DFT results

DD-RSH-CAM run on Cs2AuAs (space group Cmcm), neutral Au vacancy, 32-atom cell (remark: doubtful) finished: net spin moment of the cell = 1 μB
mBEEF run on RuCuO4 (space group Pnc2, No. 30), Sn_Ru, 1 in every 4 substituted (remark: doubtful: a missing or small moment may come from starting with too little spin, or none) finished: density of states within about 0.4 eV of the Fermi level = 0.559 states/eV per atom
HSE06 run on In4AlN5 (space group I-4m2), O substituting for N (site 3 of 3), 1 in 25 (remark: doubtful: it includes the strain energy of another functional's geometry) finished: substitution energy = -2.3 eV
HSE06+SOC run on Li2MgI4 (space group Cmmm, No. 65), V_I^{0} (5-fold site), periodic cell with 42 atoms finished: calculated widest gap near the Fermi level = 2.467 eV, calculated gap between filled and empty levels = 1.216 eV, net spin moment of the cell = 0.998 μB, largest spin moment on one atom = 0.087 μB, largest orbital moment on one atom, in size = 0.001 μB
LAK run on ordered Ba0.75Sr0.25Mg (space group P4/mmm, No. 123) finished: density of states within about 0.4 eV of the Fermi level = 0.924 states/eV per atom
r2SCAN+SOC run on Rh2ZnB (space group P21/m, No. 11) finished: density of states within about 0.4 eV of the Fermi level = 0.348 states/eV per atom
PBEsol run on ordered FeIrMnAl0.75Ga0.25 (space group P-43m, No. 215) finished: density = 11.02 g/cm³, mean distance to the nearest neighbour = 2.547 Å, lattice constant a = 5.900 Å, mean distance from Ga to its 8 nearest neighbours = 2.557 Å, mean distance from Al to its 8 nearest neighbours = 2.554 Å
OFR2 run on MgSc2Al9 (space group P4/mmm, No. 123), Mg_Sc^{0}, periodic cell with 48 atoms finished: density of states within about 0.4 eV of the Fermi level = 0.369 states/eV per atom